DFT results

IrMoO5 [Amm2], Nb substituting for Mo, 1 in 4 by HSE06 hybrid DFT (remark: doubtful: the average over energy may be far from the value at the Fermi level itself, and can even change the other way) -> density of states N(E) averaged over approximately EF ± 0.4 eV 0.194 states/eV per atom
Pt₃Pd₁₃ [Amm2], Au substituting for Pd (site 2 of 7), 1 in 26 by r2SCAN meta-GGA -> density of states N(E) averaged over approximately EF ± 0.4 eV 1.578 states/eV per atom
Y₆PtTe₃S₂ [C2/m], Br substituting for S, 1 in 8 by HSE06 hybrid DFT -> density of states N(E) averaged over approximately EF ± 0.4 eV 0.319 states/eV per atom
NiZnAs [F-43m], Al substituting for Zn, 1 in 8 by MS-PBEl -> density of states N(E) averaged over approximately EF ± 0.4 eV 0.380 states/eV per atom
VMoMnFeAl [R3m], Ga substituting for Al, 1 in 7 by DFT (PBEsol) -> density of states N(E) averaged over approximately EF ± 0.4 eV 0.648 states/eV per atom
Sr₃Ag₂Zn₂P₄ [P3̄m1], As substituting for P (3-fold site), 1 in 12 by HSE06 hybrid DFT -> density of states N(E) averaged over approximately EF ± 0.4 eV 0.023 states/eV per atom
Hf4NbN4 [I4/m], neutral Nb vacancy, 36-atom cell by DFT (PBEsol) -> density of states N(E) averaged over approximately EF ± 0.4 eV 0.306 states/eV per atom
CeC3O6H3 [R3m] by OFR2 -> density of states N(E) averaged over approximately EF ± 0.4 eV 0.251 states/eV per atom, spin polarisation of the electronic states near the Fermi level 99.84 %, largest single-site spin moment (m_max) 0.923 μ_B